Computed values

In experiments on TaV2 (Fd-3m), the band gap is 0 eV (C-15, a metal, no gap). According to r²SCAN+rVV10, C15 TaV2 (space group Fd-3m) has a theoretical Eg of 0.00 eV.
At the r2SCAN meta-GGA level, tetragonal Bi2Na2O2SSe (space group No. 99) (ε = +1.5% along [001], all other strain components zero) shows a theoretical Eg of 1.24 eV.
According to HSE06 hybrid DFT, monoclinic NbAlO4 has a theoretical Eg of 5.12 eV.
According to HSE06 hybrid DFT, trigonal Ta2Hf2CN3 (space group No. 156) has a theoretical Eg of 0.00 eV.
According to r²SCAN+D3(BJ)+SOC, Na5CuSbAs (space group R3m) has a theoretical Eg of 0.64 eV.
At the r²SCAN+D3(BJ) level, In2Ga2S3Se (space group Cm) (+3% biaxial strain in the (100) plane) shows a theoretical Eg of 0.79 eV.
Experiment gives unstrained PdP2 (C2/c) a band gap of 0.65 eV. At the GLLB-SC level, monoclinic PdP2 (space group No. 15) (uniaxial strain ∥ [001]: -0.8%) shows a theoretical Eg of 0.96 eV.
According to DD-RSH-CAM+SOC, orthorhombic Pb3BaSe4 (space group No. 65) (at the lattice parameters of SrPb3Se4) has a theoretical Eg of 0.44 eV.
According to HSE06 hybrid DFT, Sc3GaO6 (space group P-3m1) (on the lattice of Sc3InO6) has a theoretical Eg of 3.60 eV.
According to r²SCAN+SOC, orthorhombic CuGe2As3 (space group No. 44) has a theoretical Eg of 0.00 eV.
At the HSE06 hybrid DFT level, Sc2TiAuC (space group P4/mmm) (at 4 GPa) shows a theoretical Eg of 0.00 eV.
In the lab, TiO2 (I41/amd) shows a band gap of 3.2 eV (anatase, bulk). At the DFT-LDA level, anatase TiO2 (space group No. 141) shows a theoretical Eg of 2.12 eV.